formula & space group & system & functional & activation energy for oxygen migration by the vacancy mechanism along the most favourable path, from a machine-learned interatomic potential [eV] \\
\hline
ZrSnO$_4$ & Cmmm, #65 & ion: O, by: vacancy, directions: 1 & a learned potential (on structures that it relaxed and DFT didn't) & 1.42 \\
PbNi$_3$O$_4$ & P4/nmm, #129 & ion: O, by: vacancy, directions: 1 & a learned potential (on structures that it relaxed and DFT didn't) & 0.30 \\
BiCuO$_2$ & P2$_1$/m, #11 & ion: O, by: vacancy, directions: 1 & a learned potential (on structures that it relaxed and DFT didn't) & 0.53 \\